{"compound": "tetragonal TiNb2Mn3", "space_group": "P4/mmm, #123", "system": "+1% uniaxial strain along [100], other dimensions held", "method": "r2SCAN-L", "density of electronic states g(E) within roughly 0.2 eV on either side of the Fermi level [states/eV per atom]": 0.584, "electron spin polarization in an energy window around EF [%]": -40.52, "maximum local spin moment [Bohr magnetons]": 0.373}
{"compound": "orthorhombic Ca2BiSb2", "space_group": "Immm, #71", "method": "rMS-RPBEl", "density of electronic states g(E) within roughly 0.2 eV on either side of the Fermi level [states/eV per atom]": 0.408}
{"compound": "tetragonal Y2IrCuC", "space_group": "P4/mmm, #123", "method": "HSE", "density of electronic states g(E) within roughly 0.2 eV on either side of the Fermi level [states/eV per atom]": 0.285, "Voigt–Reuss–Hill shear modulus [GPa]": 67.14, "Young's modulus (Voigt–Reuss–Hill average) [GPa]": 170.4, "elastic stiffness constant C11 [GPa]": 222.8, "elastic stiffness constant C12 [GPa]": 33.04, "elastic stiffness constant C13 [GPa]": 47.09}
{"compound": "orthorhombic Ag2HgGeS2Te2", "space_group": "Fmm2, #42", "method": "BEEF-vdW", "density of electronic states g(E) within roughly 0.2 eV on either side of the Fermi level [states/eV per atom]": 0.083}
{"compound": "orthorhombic AgAuSn8", "space_group": "C222, #21", "system": "-1% biaxial strain in the (100) plane", "method": "HSE", "density of electronic states g(E) within roughly 0.2 eV on either side of the Fermi level [states/eV per atom]": 0.406, "average in-plane normal stress (+ tensile, − compressive) [GPa]": -0.880}
{"compound": "MoPt2-type VPt2", "system": "-2.25% biaxial strain in the (010) plane", "method": "HSEsol", "density of electronic states g(E) within roughly 0.2 eV on either side of the Fermi level [states/eV per atom]": 0.449, "⟨vF⟩ [10⁵ m/s]": 7.078, "energy difference ΔE with respect to the unstrained lattice [meV atom⁻¹]": 18.48, "average in-plane normal stress (+ tensile, − compressive) [GPa]": -10.31}
{"compound": "cubic CaPdAg4", "space_group": "F-43m, #216", "method": "HSE", "density of electronic states g(E) within roughly 0.2 eV on either side of the Fermi level [states/eV per atom]": 0.246}
{"compound": "orthorhombic W2IrCo", "space_group": "Pmmm, #47", "method": "HSE", "density of electronic states g(E) within roughly 0.2 eV on either side of the Fermi level [states/eV per atom]": 0.375, "⟨vF⟩ [10⁵ m/s]": 7.490}
{"compound": "tetragonal Ti2PdCoZn2In2", "space_group": "P-4m2, #115", "method": "PBEsol+SOC", "density of electronic states g(E) within roughly 0.2 eV on either side of the Fermi level [states/eV per atom]": 0.363}
{"compound": "tetragonal Sr4ZnIn", "space_group": "P4/mmm, #123", "system": "+1.2% uniaxial strain along [001]", "method": "HSE", "density of electronic states g(E) within roughly 0.2 eV on either side of the Fermi level [states/eV per atom]": 0.711, "energy difference ΔE with respect to the unstrained lattice [meV atom⁻¹]": 0.316, "σ (uniaxial, tension positive) [GPa]": 0.273}
{"compound": "tetragonal RuCuGa", "space_group": "P4/nmm, #129", "method": "GGA-PBEsol", "density of electronic states g(E) within roughly 0.2 eV on either side of the Fermi level [states/eV per atom]": 0.606, "Voigt–Reuss–Hill shear modulus [GPa]": 76.66, "Young's modulus (Voigt–Reuss–Hill average) [GPa]": 202.1, "elastic stiffness constant C11 [GPa]": 298.7, "elastic stiffness constant C12 [GPa]": 134.1, "elastic stiffness constant C13 [GPa]": 158.9}
{"compound": "MnIrCoGe", "space_group": "F-43m", "system": "at 9 GPa", "method": "PBEsol+SOC", "density of electronic states g(E) within roughly 0.2 eV on either side of the Fermi level [states/eV per atom]": 0.292, "maximum local spin moment [Bohr magnetons]": 3.245, "largest orbital moment magnitude on any atom [Bohr magnetons]": 0.057}